Compound  System  Theory  Remark  Isotropic part of the ⁷⁵As hyperfine interaction [MHz]  ⁷⁵As dipolar hyperfine coupling A<sub>dip</sub> (A∥ = A<sub>iso</sub> + 2A_dip) [MHz]
gallium arsenide  vacancy on the As sublattice adjacent to Ga on the As site, charge 0, spin 1/2, about C1 symmetry, nucleus: As with 4 Ga at 2.45 to 2.47 Å, 4.21 Å from the atom with the most spin  PBEsol on HSE06 geometries  the isotropic part lacks core polarization; in a test radical the isotropic part was over 25% off the all-electron value  21.9  7.43